First-principles data

We ran PBEsol on a neutral Fe-on-Bi antisite (site 1 of 2) in LaBi2FeO6 (space group R3) (30-atom cell) and found that its mean outward relaxation of the nearest neighbours around the defect is -0.213 angstrom and its maximum displacement of a host atom from its unrelaxed position is 0.383 angstrom.
When InGaMgO₄ (112̄0) (space group R3m, no. 160) (8.4 Å thick layer) is calculated with r2SCAN, the ionization potential is 6.18 eV.
When the neutral Oᵢ defect in ordered HfGe₀.₅Si₀.₅O₄ (space group I4̄, no. 82) (simulation box of 24 atoms) is calculated with HSE06@PBE, the theoretical largest energy gap near the Fermi level is 6.548 eV and the theoretical electronic gap between occupied and empty levels is 6.548 eV.
We ran PBE+D3 on the C_N defect (site 3 of 4) in ordered In₀.₇₅Al₀.₂₅N (space group P3m1, no. 156) (25% C doping) (remark: doubtful) and found that its net spin magnetic moment per cell is 0.231 μB and its maximum site-projected spin moment is 0.207 μB.
When the (112̄0) face of CdSnAs₂ (cadmium tin arsenide) (space group R3̄m, no. 166) (7.9 Å thick layer) is calculated with RPBE (remark: doubtful: it includes the strain energy of another functional's geometry), the surface energy is 0.25 J m⁻².
When a sheet of Nb3Br8 (space group R-3m) (2 layers) is calculated with PBE+D3(BJ), the electron affinity (EA) is 4.26 eV.
When Sn substituting for Sc in AuScO2 (space group R-3m) (1 in 7) is calculated with PBEsol, the a-axis length is 3.249 angstrom, the c-axis lattice parameter is 18.23 angstrom, the mean dopant-site bond length (CN = 6) is 2.203 angstrom and the volume change per atom is 2.213 %.
We ran PBEsol on TaNb₂Ru₉ (0001) (space group P3̄m1, no. 164) (6.7 Å thick layer) and found that its work function Φ is 4.82 eV.